Computed values

Task: estimate the MACE-MPA-0+D3(BJ) (machine-learned potential) result for a two-dimensional crystal of SnZrBr6 (C2/m) (N = 2 layers).
Answer: energy of cleavage 0.20 J/m^2

Q: What does OFR2 give for the Sn_{Pb} defect in Pb2TiNbO6 (P4/mmm) (1 of 8 replaced)?
A: The DOS within ~0.4 eV of EF is 0.281 states/eV per atom.

Q: What does PBEsol give for the (100) surface plane of Cd3Hg2S5 (Imm2) (film thickness 8.3 Å)?
A: The ionization potential (IP) is 5.79 eV.

Q: What does PET-MAD-S 1.6 (machine-learned potential) give for the (11-20) surface of AlB3N4 (R3m) (6.7 Å film)?
A: The surface energy γ is 1.43 J/m^2.

Task: estimate the HSE06 result for the (010) surface plane of FrLi2As (Pmmn) (film thickness 17.6 Å).
Answer: calculated Eg 1.03 eV

Q: What does HISS give for the (11-20) surface of RhAl3S6 (R-3) (6.0 Å film)?
A: The ionization potential (IP) is 7.10 eV.

Task: estimate the LDA result for MgTi2C (P63/mmc).
Answer: DOS within ~0.4 eV of EF 0.791 states/eV per atom

Q: What does rev-vdW-DF2 give for a two-dimensional crystal of LiYI4 (P2/m) (1L)?
A: The ionization potential (IP) is 6.47 eV.